When the Mn2AlO6(10-10) surface [P-31m, #162] (d_slab = 16.3 Å) is calculated with optPBE-vdW, the net magnetic moment μ is 0.56 μB/atom.
When the VMnCoSi(110) surface [F-43m, #216] (d_slab = 5.9 Å) is calculated with PBEsol, the net magnetic moment μ is 0.07 μB/atom.
We ran r2SCAN on the (11-20) surface of Ir2Co3Ag [P3m1] (6.6 Å film) and found that its net magnetic moment μ is 1.22 μB/atom.
When the perovskite ScVO3(001) surface (d_slab = 10.0 Å) is calculated with HSE06, the net magnetic moment μ is 0.40 μB/atom.
We ran r2SCAN on Ba2VSe3S [P21] and found that its net magnetic moment μ is 0.14 μB/atom.
When Sc3MnCu2Pb3 [Amm2, #38] is calculated with PBEsol, the net magnetic moment μ is 0.43 μB/atom.
We ran LDA on the (010) surface of FeNi5 [Cmmm] (20.8 Å film) and found that its net magnetic moment μ is 0.97 μB/atom.
We ran HSE06 on Co4NiCu [P3m1, #156] (remark: doubtful: the run may have ended in a false, metastable or unconverged electronic or spin state) and found that its net magnetic moment μ is 1.32 μB/atom.
We ran HSE06 on a sheet of RhMnSe4 [P2/m, #10] (thickness of 2 layers) and found that its net magnetic moment μ is 0.40 μB/atom.
We ran PBEsol on the Fe2Ir(001) surface [C2/m, #12] (d_slab = 11.7 Å) and found that its net magnetic moment μ is 1.67 μB/atom.
We ran vdW-DF-C09 on a (001) film of FeRh2Al8 (slab thickness of about 11 Å, indexed in the ordered cell, Al atoms nearest the surface replaced with In) (remark: doubtful) and found that its net magnetic moment μ is 0.03 μB/atom.
We ran HSE06 on the Y3MnAl3Si2(10-10) surface [P-62m, #189] (d_slab = 5.9 Å) (remark: not the ground state) and found that its net magnetic moment μ is 0.46 μB/atom.